Computed values

| crystal | space group | method | DD-r2SCANH minimum direct gap minus fundamental gap [eV] |
|---|---|---|---|
| LaMoO4 | No. 14 | DD-r2SCANH with spin-orbit coupling | 0.07 |
| InAl2P3 | No. 9 | DD-r2SCANH with spin-orbit coupling | 0.21 |
| Ba2SrTi3O9 | No. 35 | DD-r2SCANH with spin-orbit coupling | 0.30 |
| alpha-beryllium nitride | - | DD-r2SCANH | 0.00 |